DFT results

At the HSE06 level, AlAgSr₂ (Amm2, orthorhombic) shows an E_form of -0.19 eV/atom.

At the r2SCAN+rVV10 level, CuAg₃ (P6₃/mmc, hexagonal) shows an E_form of 0.09 eV/atom.

According to r2SCAN+D3(BJ)-ATM, MgHfSiO5 (C2/c) (remark: doubtful: it includes the strain energy of another functional's geometry) has an E_form of -3.28 eV/atom.

According to HSE06, ordered ScIn₀.₅Ga₀.₅O₃ (P3̄m1, trigonal) has an E_form of -2.60 eV/atom.

According to PBEsol, rock-salt zirconium monocarbide (Fm3̄m, cubic) has an E_form of -0.94 eV/atom. As measured, it has a formation enthalpy of -196.65 kJ/mol (298 K).

According to r2SCAN, V2C (R-3m) has an E_form of -0.50 eV/atom. When V2C (phase not stated) is measured, the formation enthalpy is -35.4 kcal/mol (298 K).

At the PBEsol level, Rb2HOCl (P21/m) shows an E_form of -1.60 eV/atom.

At the rSCAN level, GeSn2S2Se4 (P3m1) (remark: doubtful: it includes the strain energy of another functional's geometry) shows an E_form of -0.34 eV/atom.